Q: What does HISS give for a Si vacancy near the interface of nitrided SiO2 on Si0.75Ge0.25(110) strained to Si (8.5 angstroms inside the Si$_{0.75}$Ge$_{0.25}$ from interface 1, at a site with 3 Ge and 1 Si bonds) (remark: one site in one model; one charge is only metastable; the same calculation in HSE06 missed its lab check)?
A: The (+2/+1) charge transition level above the VBM of Si$_{0.75}$Ge$_{0.25}$ is -0.11 eV and the (-2/-3) charge transition level above the VBM of Si$_{0.75}$Ge$_{0.25}$ is 1.37 eV.

Q: What does r2SCAN give for interstitial H near the interface of pseudomorphic Si on Si0.75Ge0.25(001) (2.7 Å into the Si0.75Ge0.25 from interface 1, bonded to 2 Si at charge +1, bonded to 1 Si at charge -1) (remark: one site in one model; a metastable level in HSE06; the same calculation in HSE06 missed its lab check)?
A: The (+1/0) charge transition level above the VBM of Si$_{0.75}$Ge$_{0.25}$ is 0.43 eV and the (0/-1) charge transition level above the VBM of Si$_{0.75}$Ge$_{0.25}$ is 0.31 eV.

Task: estimate the HISS result for Ge_i near the HfO$_{2}$/SiO$_{2}$/Si$_{0.75}$Ge$_{0.25}$(001) interface (Si$_{0.75}$Ge$_{0.25}$ strained to Si) (0.9 Å into the Si0.75Ge0.25 from interface 4, the lower (001) face of Si0.75Ge0.25 against SiO2, bonded to 3 O at charge +2, bonded to 2 Si at charge -1) (remark: one site in one model; one charge is only metastable; its depth differs with its charge; the same calculation in HSE06 missed its lab check).
Answer: (+2/+1) charge transition level above the VBM of Si$_{0.75}$Ge$_{0.25}$ -0.14 eV and (+2/0) charge transition level above the VBM of Si$_{0.75}$Ge$_{0.25}$ -0.05 eV